DFT results

Q: What does r2SCAN+rVV10 give for Rb6US6 (R-3)?
A: The per-atom electron population of the occupied Rb(4p) states is 6.0, the VBM-referenced center of mass of the occupied Rb 4p partial DOS is -10.52 eV, the per-atom electron population of the occupied U(6d) states is 2.9, the per-atom electron population of the occupied U(5f) states is 2.7, the VBM-referenced center of mass of the occupied U 5f partial DOS is -0.89 eV and the per-atom electron population of the occupied S(3p) states is 4.9.

Task: estimate the r2SCAN result for La4AgZn3 (P4/mmm).
Answer: per-atom electron population of the occupied Zn(3d) states 9.9 and DOS-weighted average of E − E_F over occupied Zn 3d states -7.15 eV

Task: estimate the r2SCAN+U result for Ag3Cr(PO4)2 (C2/m).
Answer: per-atom electron population of the occupied Ag(4d) states 9.9, VBM-referenced center of mass of the occupied Ag 4d partial DOS -1.86 eV, per-atom electron population of the occupied Cr(3d) states 4.0, VBM-referenced center of mass of the occupied Cr 3d partial DOS -2.48 eV, per-atom electron population of the occupied P(3p) states 1.1 and VBM-referenced center of mass of the occupied P 3p partial DOS -6.13 eV

Task: estimate the r2SCAN result for K2(OH)Cl (P21/m).
Answer: per-atom electron population of the occupied Cl(3p) states 5.8 and VBM-referenced center of mass of the occupied Cl 3p partial DOS -1.61 eV

Task: estimate the r2SCAN+U result for AgFe2Mo3O12 (P-1).
Answer: per-atom electron population of the occupied O(2p) states 4.8 and VBM-referenced center of mass of the occupied O 2p partial DOS -4.36 eV

Q: What does r2SCAN+rVV10 give for C3H5N3O8 (Cmc21)?
A: The per-atom electron population of the occupied C(2p) states is 2.8, the VBM-referenced center of mass of the occupied C 2p partial DOS is -4.62 eV, the per-atom electron population of the occupied H(1s) states is 0.7, the VBM-referenced center of mass of the occupied H 1s partial DOS is -4.56 eV, the per-atom electron population of the occupied O(2p) states is 4.3 and the VBM-referenced center of mass of the occupied O 2p partial DOS is -2.90 eV.

Task: estimate the r2SCAN+rVV10 result for NaMnPaSe4 (Imma).
Answer: per-atom electron population of the occupied Mn(3d) states 5.3, VBM-referenced center of mass of the occupied Mn 3d partial DOS -2.83 eV, per-atom electron population of the occupied Pa(6d) states 2.7, per-atom electron population of the occupied Pa(5f) states 1.7, VBM-referenced center of mass of the occupied Pa 5f partial DOS -1.47 eV and per-atom electron population of the occupied Se(4p) states 4.6

Q: What does r2SCAN+U+rVV10 give for CsFeH3CP2O10 (P21/c)?
A: The per-atom electron population of the occupied Cs(5p) states is 6.0, the VBM-referenced center of mass of the occupied Cs 5p partial DOS is -5.68 eV, the per-atom electron population of the occupied Fe(3d) states is 5.6, the VBM-referenced center of mass of the occupied Fe 3d partial DOS is -5.50 eV, the per-atom electron population of the occupied H(1s) states is 0.4 and the VBM-referenced center of mass of the occupied H 1s partial DOS is -7.70 eV.

Q: What does r2SCAN give for Ta2As (Pnnm)?
A: The per-atom electron population of the occupied Ta(5d) states is 4.1, the DOS-weighted average of E − E_F over occupied Ta 5d states is -2.97 eV, the per-atom electron population of the occupied As(4s) states is 1.4, the DOS-weighted average of E − E_F over occupied As 4s states is -13.11 eV, the per-atom electron population of the occupied As(4p) states is 3.6 and the DOS-weighted average of E − E_F over occupied As 4p states is -5.34 eV.

Task: estimate the r2SCAN result for Y2HfInN (P4/mmm).
Answer: per-atom electron population of the occupied Y(4d) states 2.0, DOS-weighted average of E − E_F over occupied Y 4d states -2.30 eV, per-atom electron population of the occupied Hf(5d) states 2.7, DOS-weighted average of E − E_F over occupied Hf 5d states -2.15 eV, per-atom electron population of the occupied In(5s) states 1.1 and DOS-weighted average of E − E_F over occupied In 5s states -6.11 eV

Q: What does r2SCAN give for Sc4SiCSb (Cmcm)?
A: The per-atom electron population of the occupied Sc(3d) states is 1.8, the DOS-weighted average of E − E_F over occupied Sc 3d states is -2.68 eV, the per-atom electron population of the occupied Si(3p) states is 3.5, the DOS-weighted average of E − E_F over occupied Si 3p states is -2.29 eV, the per-atom electron population of the occupied C(2p) states is 3.5 and the DOS-weighted average of E − E_F over occupied C 2p states is -3.17 eV.

Q: What does r2SCAN+rVV10 give for C6H12BNO6 (C2221)?
A: The per-atom electron population of the occupied C(2p) states is 2.6, the VBM-referenced center of mass of the occupied C 2p partial DOS is -4.74 eV, the per-atom electron population of the occupied H(1s) states is 0.6, the VBM-referenced center of mass of the occupied H 1s partial DOS is -5.21 eV, the per-atom electron population of the occupied B(2p) states is 1.1 and the VBM-referenced center of mass of the occupied B 2p partial DOS is -6.25 eV.

Q: What does r2SCAN+U give for BaTm2NiO5 (Immm)?
A: The per-atom electron population of the occupied Ba(5p) states is 5.9, the VBM-referenced center of mass of the occupied Ba 5p partial DOS is -11.85 eV, the per-atom electron population of the occupied Tm(5d) states is 1.3, the VBM-referenced center of mass of the occupied Tm 5d partial DOS is -3.25 eV, the per-atom electron population of the occupied Ni(3d) states is 8.2 and the VBM-referenced center of mass of the occupied Ni 3d partial DOS is -2.96 eV.

Task: estimate the r2SCAN result for BaScO2F (P4/mmm).
Answer: per-atom electron population of the occupied Ba(5p) states 5.9, VBM-referenced center of mass of the occupied Ba 5p partial DOS -11.55 eV, per-atom electron population of the occupied Sc(3d) states 1.2, VBM-referenced center of mass of the occupied Sc 3d partial DOS -2.99 eV, per-atom electron population of the occupied O(2p) states 5.2 and VBM-referenced center of mass of the occupied O 2p partial DOS -1.77 eV

Q: What does r2SCAN give for Ca4Ni3C5 (C2/m)?
A: The per-atom electron population of the occupied Ni(3d) states is 8.8, the DOS-weighted average of E − E_F over occupied Ni 3d states is -2.16 eV, the per-atom electron population of the occupied C(2p) states is 3.5 and the DOS-weighted average of E − E_F over occupied C 2p states is -4.85 eV.

Task: estimate the r2SCAN+rVV10 result for La2MgN (R3m).
Answer: per-atom electron population of the occupied La(5d) states 2.0, DOS-weighted average of E − E_F over occupied La 5d states -1.92 eV, per-atom electron population of the occupied La(4f) states 0.2, DOS-weighted average of E − E_F over occupied La 4f states -1.93 eV, per-atom electron population of the occupied N(2p) states 3.8 and DOS-weighted average of E − E_F over occupied N 2p states -3.30 eV

Q: What does r2SCAN give for CaAsO3 (Cmcm)?
A: The per-atom electron population of the occupied As(4s) states is 1.0, the DOS-weighted average of E − E_F over occupied As 4s states is -8.83 eV, the per-atom electron population of the occupied As(4p) states is 1.5, the DOS-weighted average of E − E_F over occupied As 4p states is -6.00 eV, the per-atom electron population of the occupied O(2p) states is 5.1 and the DOS-weighted average of E − E_F over occupied O 2p states is -4.36 eV.

Q: What does r2SCAN give for RbCuZrSe2S (Cmcm)?
A: The per-atom electron population of the occupied Rb(4p) states is 6.0, the VBM-referenced center of mass of the occupied Rb 4p partial DOS is -11.36 eV, the per-atom electron population of the occupied Cu(3d) states is 9.7, the VBM-referenced center of mass of the occupied Cu 3d partial DOS is -2.38 eV, the per-atom electron population of the occupied Zr(4d) states is 2.7 and the per-atom electron population of the occupied Se(4p) states is 4.8.

Q: What does r2SCAN+rVV10 give for Y8As4Se3 (C2/m)?
A: The per-atom electron population of the occupied Y(4d) states is 2.1, the per-atom electron population of the occupied As(4s) states is 1.5, the DOS-weighted average of E − E_F over occupied As 4s states is -11.30 eV, the per-atom electron population of the occupied As(4p) states is 3.9, the DOS-weighted average of E − E_F over occupied As 4p states is -3.20 eV and the per-atom electron population of the occupied Se(4p) states is 4.6.

Task: estimate the r2SCAN result for Nb2WMn (P4/mmm).
Answer: per-atom electron population of the occupied Nb(4d) states 4.3, DOS-weighted average of E − E_F over occupied Nb 4d states -2.41 eV, per-atom electron population of the occupied W(5d) states 5.0, DOS-weighted average of E − E_F over occupied W 5d states -2.34 eV, per-atom electron population of the occupied Mn(3d) states 5.7 and DOS-weighted average of E − E_F over occupied Mn 3d states -2.42 eV

Task: estimate the r2SCAN result for Sr2Pt2In3 (C2/m).
Answer: per-atom electron population of the occupied Pt(5d) states 9.2, DOS-weighted average of E − E_F over occupied Pt 5d states -3.18 eV, per-atom electron population of the occupied In(5s) states 1.3, DOS-weighted average of E − E_F over occupied In 5s states -5.74 eV, per-atom electron population of the occupied In(5p) states 2.4 and DOS-weighted average of E − E_F over occupied In 5p states -2.83 eV

Task: estimate the r2SCAN result for K2Re3Se6 (C2/c).
Answer: per-atom electron population of the occupied K(3p) states 6.0, VBM-referenced center of mass of the occupied K 3p partial DOS -14.27 eV, per-atom electron population of the occupied Re(5d) states 5.6, VBM-referenced center of mass of the occupied Re 5d partial DOS -3.29 eV, per-atom electron population of the occupied Se(4p) states 4.5 and VBM-referenced center of mass of the occupied Se 4p partial DOS -3.00 eV

Task: estimate the r2SCAN result for TiVMn2 (P4/mmm).
Answer: per-atom electron population of the occupied Ti(3d) states 3.0, DOS-weighted average of E − E_F over occupied Ti 3d states -1.77 eV, per-atom electron population of the occupied V(3d) states 3.9, DOS-weighted average of E − E_F over occupied V 3d states -1.99 eV, per-atom electron population of the occupied Mn(3d) states 5.9 and DOS-weighted average of E − E_F over occupied Mn 3d states -2.18 eV

Task: estimate the r2SCAN result for LiBi4Nb3O14 (C2/c).
Answer: per-atom electron population of the occupied O(2p) states 4.9 and VBM-referenced center of mass of the occupied O 2p partial DOS -2.56 eV

Q: What does r2SCAN give for Zr2Rh4Pt2B (I4/mmm)?
A: The per-atom electron population of the occupied Zr(4d) states is 2.8, the DOS-weighted average of E − E_F over occupied Zr 4d states is -3.25 eV, the per-atom electron population of the occupied Rh(4d) states is 8.3, the DOS-weighted average of E − E_F over occupied Rh 4d states is -2.81 eV, the per-atom electron population of the occupied Pt(5d) states is 8.8 and the DOS-weighted average of E − E_F over occupied Pt 5d states is -4.10 eV.

Q: What does r2SCAN give for La3Rh8In (R3m)?
A: The per-atom electron population of the occupied La(5d) states is 2.2, the DOS-weighted average of E − E_F over occupied La 5d states is -2.53 eV, the per-atom electron population of the occupied La(4f) states is 0.2, the DOS-weighted average of E − E_F over occupied La 4f states is -1.72 eV, the per-atom electron population of the occupied Rh(4d) states is 8.3 and the DOS-weighted average of E − E_F over occupied Rh 4d states is -2.25 eV.

Task: estimate the r2SCAN result for K6TeO6 (R-3).
Answer: per-atom electron population of the occupied K(3p) states 5.9, VBM-referenced center of mass of the occupied K 3p partial DOS -12.82 eV, per-atom electron population of the occupied Te(5s) states 0.8, VBM-referenced center of mass of the occupied Te 5s partial DOS -8.39 eV, per-atom electron population of the occupied Te(5p) states 1.3 and VBM-referenced center of mass of the occupied Te 5p partial DOS -4.20 eV

Q: What does r2SCAN give for Ag2V3PoS6 (P-62m)?
A: The per-atom electron population of the occupied Ag(4d) states is 9.8, the VBM-referenced center of mass of the occupied Ag 4d partial DOS is -4.05 eV, the per-atom electron population of the occupied V(3d) states is 3.9, the VBM-referenced center of mass of the occupied V 3d partial DOS is -2.47 eV, the per-atom electron population of the occupied Po(6p) states is 4.1 and the VBM-referenced center of mass of the occupied Po 6p partial DOS is -2.80 eV.

Task: estimate the r2SCAN result for Tm2Al3Si2 (C2/m).
Answer: per-atom electron population of the occupied Tm(5d) states 2.5, DOS-weighted average of E − E_F over occupied Tm 5d states -2.63 eV, per-atom electron population of the occupied Al(3p) states 2.0, DOS-weighted average of E − E_F over occupied Al 3p states -3.86 eV, per-atom electron population of the occupied Si(3p) states 2.9 and DOS-weighted average of E − E_F over occupied Si 3p states -3.73 eV

Q: What does r2SCAN+rVV10 give for C28H40NiO2P2 (P-1)?
A: The per-atom electron population of the occupied Ni(3d) states is 8.7, the VBM-referenced center of mass of the occupied Ni 3d partial DOS is -1.06 eV, the per-atom electron population of the occupied H(1s) states is 0.7, the VBM-referenced center of mass of the occupied H 1s partial DOS is -5.96 eV, the per-atom electron population of the occupied C(2p) states is 3.0 and the VBM-referenced center of mass of the occupied C 2p partial DOS is -5.50 eV.

Q: What does r2SCAN give for GdPd2Si (Pnma)?
A: The per-atom electron population of the occupied Si(3p) states is 3.0 and the DOS-weighted average of E − E_F over occupied Si 3p states is -3.50 eV.

Q: What does r2SCAN give for Sc3CuAu2 (P4/mmm)?
A: The per-atom electron population of the occupied Sc(3d) states is 1.9, the DOS-weighted average of E − E_F over occupied Sc 3d states is -2.22 eV, the per-atom electron population of the occupied Cu(3d) states is 9.7, the DOS-weighted average of E − E_F over occupied Cu 3d states is -3.26 eV, the per-atom electron population of the occupied Au(5d) states is 9.6 and the DOS-weighted average of E − E_F over occupied Au 5d states is -5.27 eV.